## α-Al2O3 in R-3c, V_O–Ge_Al center, charge -2, spin 1/2, about C1 symmetry, nucleus: Ge with 2 O at 2.13 to 2.41 Å and 2 Al at 2.34 to 2.36 Å, part of the defect and with the most spin
r2SCAN on HSE06 geometries results
remark: the sign means little, as η is near 1
C_Q(⁷³Ge): 207 MHz

## a free-standing (110) film of 3 cation layers cut from non-polar orthorhombic (Pbcn) Hf0.5Zr0.5O2, indexed on a 5.0 × 5.7 × 5.2 Å cell, Hf and Zr in alternate planes, bare
HSE06 on r2SCAN+rVV10 geometries results
remark: not checked against measurements; the k-mesh can miss a band edge
EA (bulk band edge, mean of both faces): 1.33 eV

## reduced-density amorphous InGaZnO4 (ρ = 4.75 g cm⁻³), Zn atom (neighbours O at 1.92, 1.96 and 1.98 Å; H at 1.62 Å; nearest metal Zn at 2.74 Å; 1.62 Å from the defect) at interstitial H (charge -1; as H on metal; nearest metals Zn at 1.6 Å, Zn at 1.7 Å, Ga at 3.7 Å, In at 3.8 Å and Zn at 3.9 Å)
LAK ΔSCF on r2SCAN geometries results
remark: not checked against measurements; a learned potential made the glass; usually not the lowest form at this charge; includes a lasting rearrangement of the glass; without the cell's charged background, about 0.2 eV higher per unit of positive charge
core-electron binding energy shift ΔCEBE of Zn 2p from the Zn mean in the defect-free film: -0.28 eV

## a-WO3 with 4.1 OH/nm² (W native oxide model), reaction O-H* + RuCp2 → O-Ru(C5H5)* + CpH (RuCp2 = bis(cyclopentadienyl)ruthenium), A = 1.46 nm², P = 10 Pa
transition-state theory on optB88-vdW//r2SCAN+rVV10 results
remark: r2SCAN+rVV10 missed its lab check on sticking probabilities; an approximate top, which may be no true saddle; one patch of a glass that a learned potential made; with estimated vibrations
Arrhenius activation energy of the reaction from the adsorbed state at 250 °C: 1.04 eV
log10[k(250 °C)/s⁻¹] for the adsorbed precursor state reacting: 3.0
base-10 logarithm of the reverse rate coefficient in s⁻¹ at 250 °C: 11.6
log10 of the reaction probability at 250 °C: -4.2

## elementary step HCHO* + * → HCO* + H* on Al3Ta(110) with Al termination
optB88-vdW//rev-vdW-DF2 results
remark: the same calculation in rev-vdW-DF2 missed its lab check
forward activation barrier from the adsorbed reactant: 1.01 eV
transition-state energy referenced to the vapour-phase reactant: -0.65 eV

## gas-phase ion-pair dissociation e⁻ + BCl2 → BCl⁺ + Cl⁻ + e⁻
r2SCAN-D4//ωB97X-D3(BJ) results
remark: not checked against measurements
thermodynamic energy threshold E_thr at 0 K: 9.88 eV

## bcc W(110)/Cl (12.3 atoms/nm²)/bcc W(110) interface, listed in order from bottom to top, close-packed rows aligned in plane
DFT-r2SCAN results
remark: an idealized interface; a lower structure may exist
mean Bader partial charge of Cl in the interlayer: -0.62 e
smallest distance between an chlorine atom and any tungsten atom: 2.46 Å

## NiSi in Pnma, random vacancies on the Si sublattice, defect-to-lattice-site ratio 12.0:100, corresponding to 24% of the silicon positions
DFT-PBEsol results
remark: the lattice partly rebuilt itself on relaxing; a cell changed shape, which a film might not allow
root-mean-square displacement of atoms from their ideal lattice positions: 1 Å
largest principal strain against the perfect crystal at equal volume (in any cell, uncertain by up to 2 points): 11.6 %

## the reaction Ni(acac)2(g) + 2 SiH4(g) → NiSi2(s) + 2 CH3C(O)CHCCH2(g) + 3 H2(g) + 2 H2O(g), acac: acetylacetonate
RPBE//rev-vdW-DF2 results
remark: this method missed its lab check, putting depositions too far uphill
electronic energy of reaction: 1.71 eV
ΔG_rxn (200 °C, each gas at 1 bar): -1.42 eV
ΔG_rxn (300 °C, each gas at 1 bar): -2.03 eV
ΔG_rxn (400 °C, each gas at 1 bar): -2.64 eV

## InF3(01-12) facet, reaction In(HCOO)2* + F* + HCOOH(g) → In(HCOO)3* + HF(g) at a top In atom (originally bonded to 6 F), A = 1.17 nm² per surface cell
HSE06-D3(BJ)//r2SCAN+rVV10 results
remark: not checked against measurements; a state may be metastable
reaction energy of ligand uptake: 0.11 eV

## amorphous SiO2 with a surface OH density of 4.1 nm⁻², C atom (in a molecule with no bond to the surface; bonded to 3 C and Hf; one of 2 alike) of intact adsorbed Hf(MeCp)2Me(OMe), θ = 0.69 nm⁻²
PBEsol ΔSCF on r2SCAN+rVV10 geometries results
remark: not checked against measurements; one small patch, and a learned potential made the glass; the surface is metastable, as it has a lower form
core-level C 1s binding-energy shift (relative to C bonded to 3 C and Hf in gaseous Hf(MeCp)2Me(OMe)): 0.24 eV

## Sn(SH)⁻(g) → Sn(g) + SH⁻(g)
ωB97M-V//ωB97X-D3(BJ) results
remark: not checked against measurements; an atom's spin-orbit lowering may be too small
ΔE of dissociation at 0 K: 1.82 eV

## tetragonal ZrO2, point defect Mn_Zr
DFT-HSE06 results
remark: less sure for a partly filled d or f shell; the host's gap may be too narrow; this method missed its lab check
charge-state transition level (-1/-2) referenced to the VBM: 2.66 eV
charge-state transition level (-1/-2) under the CBM: 3.07 eV

## Br-covered Cu(100) at a coverage of 15.8 Br atoms/nm², starting from the clean surface, removal of one surface atom as Cu(g), A = 1.01 nm² per surface cell
rev-vdW-DF2//r2SCAN+rVV10 results
remark: not checked against measurements; a rebuilt layer, which a real surface needn't reach; an upper bound
ΔE_rem (minimum over sites found, any ligands supplied by the surface): 3.51 eV

## one H atom captured in an O vacancy in a-InGaZnO_x (In:Ga:Zn = 2:1:1), 0 charge state, H–In bond lengths 1.81 Å and 2.11 Å, shortest H···O distance 2.63 Å
DFT-r2SCAN results
remark: a learned potential made the glass
Bader charge of H: -0.41 e

## amorphous Ga-Zn-O with Ga:Zn = 1:2, O atom (bonded to 2 Ga and 1 Zn at 1.82 to 2.05 Å), non-defective cell, melt-quench realization 2
DFT-r2SCAN results
remark: such values missed their lab check; a learned potential made the glass; the sign means little, as η is near 1
C_Q (e²qQ/h) of ¹⁷O: 5.07 MHz
asymmetry parameter of the nuclear quadrupole interaction: 0.94

## e + ScO(OH) → O + Sc(OH)+ + 2e (dissociative ionization, gas phase)
r2SCAN-D4//ωB97X-D3(BJ) results
remark: not checked against measurements
thermodynamic energy threshold E_thr at 0 K: 13.08 eV

## reaction 2 RuSi(s) + RuO4(g) → 2 SiO2(s) + 3 Ru(s)
rev-vdW-DF2 results
remark: this method missed its lab check, putting depositions too far uphill
electronic energy of reaction: -11.73 eV
ΔG_rxn (200 °C, each gas at 1 bar): -10.51 eV
ΔG_rxn (300 °C, each gas at 1 bar): -10.29 eV
ΔG_rxn (400 °C, each gas at 1 bar): -10.06 eV

## SiH(CH3)3* fragmentation step giving SiH(CH3)2* + CH3* on an Ru(0001) slab
harmonic transition-state theory on rev-vdW-DF2 results
remark: this method missed its lab check on barriers; it probably has a faster way to split
decadic logarithm of the forward rate coefficient in s⁻¹ at 200 °C: 3.3
decadic logarithm of the forward rate coefficient in s⁻¹ at 300 °C: 4.5
decadic logarithm of the forward rate coefficient in s⁻¹ at 400 °C: 5.3
log10 of the reverse rate constant in s⁻¹ at 300 °C, per site at unit coverages: -10.9
log10 of the reactive uptake coefficient per gas-surface collision at T = 300 °C: -7.4

## gaseous NFCl⁻, in loosely held pieces, anion of: chlorofluoronitrogen
ωB97M-V//ωB97X-D3(BJ) results
remark: a ground state's spin is unsure
ground-state multiplicity: 3

## GaN, F_i–F_i center, charge -1, spin 1/2, about Cs symmetry, nucleus: Ga with 4 N at 1.96 to 1.97 Å, 2.46 Å from the atom with the most spin
DD-PBE0 on HSE06 geometries results
nuclear quadrupole coupling constant (NQCC) of gallium-69: 5.48 MHz
net spin within the atom's Voronoi cell: 0.003 electrons

## β-Si3N4(0001) bearing 6.0 NH2 groups and 6.0 NH groups per nm², reaction N-H* + SiH2I2 → N-SiH2I* + HI (first ligand exchange), lateral cell area of 1.50 nm²
transition-state theory on r2SCAN+rVV10 results
remark: this method missed its lab check on barriers; the products lie above the transition state
log10 of the rate in s⁻¹ per unoccupied site for gas-phase reactant at 1 Torr crossing the barrier at 100 °C: 4.0
log10 of the rate in s⁻¹ per unoccupied site for gas-phase reactant at 1 Torr crossing the barrier at 200 °C: 3.0
log10 of the rate in s⁻¹ per unoccupied site for gas-phase reactant at 1 Torr crossing the barrier at 300 °C: 2.4
log10 of the rate in s⁻¹ per unoccupied site for gas-phase reactant at 1 Torr crossing the barrier at 400 °C: 1.9
log10 of the rate constant in s⁻¹ from the adsorbed state at 100 °C: 9.6
log10 of the rate constant in s⁻¹ from the adsorbed state at 200 °C: 10.2

## bare AlN(10-10), band of the antisymmetric deformation of CH3 bonded to N (mixed with the umbrella of CH3 bonded to N; the lower in wavenumber of 2 such; 2 modes per cell) at the reacting site after the step SiMe3(NMe2) → SiMe3* + NMe2*, A_cell = 0.9 nm²
DFT-PBEsol results
remark: not checked against measurements; the product may have lower forms; rough, from few k-points
infrared intensity per cell, sum of the two in-plane polarizations: 20 km/mol

## W-doped SnO2 (P42/mnm, 6.25% of Sn sites substituted, 1.7×10²¹ cm⁻³), neutral dopants in a periodic supercell, undoped r2SCAN lattice parameters, without SOC
HSE06 on r2SCAN geometries results
remark: not checked against measurements; dopant states pin the Fermi level, so the carrier count is an estimate
mean energy of the lowest minority-spin W d level in the conduction band (above the valence band edge): 5.52 eV
bottom of the lowest minority-spin W d level in the conduction band (above the valence band edge): 5.48 eV
top of the lowest minority-spin W d level in the conduction band (above the valence band edge): 5.57 eV
filling of the lowest minority-spin W d level in the conduction band: 0.0 %
share on W of the lowest minority-spin W d level in the conduction band: 49 %

## gaseous As(CF3)3, name: tris(trifluoromethyl)arsine
ωB97X-D3(BJ) results
Hirshfeld partial charge on arsenic: 0.21 e
Hirshfeld charge on each trifluoromethyl ligand: -0.07 e

## O vacancy with added N near the amorphous Al2O3/amorphous InGaZn4O7 interface, z = 0.1 Å into amorphous Al2O3, with z = 0 at interface 1
HISS results
remark: one site in one model; the same calculation in HSE06 missed its lab check
(+1/-1) charge transition level above the VBM of amorphous InGaZn4O7: 2.07 eV

## LaNiZn in P-62m, r2SCAN structure
LAK results
ρλ along the a axis at constant λ: 20.1 ×10⁻¹⁶ Ω m²
(ρ₀λ)_c, constant mean free path: 10.2 ×10⁻¹⁶ Ω m²
resistivity × mean free path (constant MFP, based on direction-averaged conductivity): 15.2 ×10⁻¹⁶ Ω m²

## SiO adsorbed on Al/Rh-terminated RhAl(110)
r2SCAN+rVV10//rev-vdW-DF2 results
remark: the same calculation in rev-vdW-DF2 missed its lab check
adsorption energy (negative values indicate binding): -3.18 eV
formation energy w.r.t. H2O(g) + SiH4(g) + H2(g): -1.42 eV

## Si(110), with one H on each top Si atom, etch step (*Si)SiCl3 → *SiCl + SiCl2(g) (SiCl2 leaving; once the site has reacted with 2 HCl), 1.25 nm² cell
RPBE//r2SCAN+rVV10 results
remark: r2SCAN+rVV10 missed its lab check on desorption; may include the relief of strain in an etched pit
reaction energy for infinitely separated products: -1.53 eV

## C2H2* → 2 CH* on Si-terminated Mo5Si3(110)
rev-vdW-DF2 results
d_TS(C–C) of the breaking bond: 1.96 Å
imaginary frequency of the transition state (magnitude, rigid slab): 529 cm⁻¹
net Bader charge of the adsorbate at the transition state: -1.99 e
ΔZPE‡ (forward): -0.10 eV

## SiCl4 adsorbed on the bare (111) facet of Au, undissociated, 0.86 molecules/nm²
r2SCAN+rVV10 results
remark: the real surface's reconstruction is left out
closest-contact distance between adsorbate Cl and surface Au atoms not bonded to each other: 3.30 Å
largest adsorption-induced change in Si-Cl bond length: 0.004 Å

## RuSi in Pm-3m, freestanding (110) thin film (t = 0.82 nm), number of atomic layers N = 4
PBEsol on rescaled r2SCAN geometries results
g(E_F), electronic density of states per atom at the Fermi level: 0.376 states/(eV atom)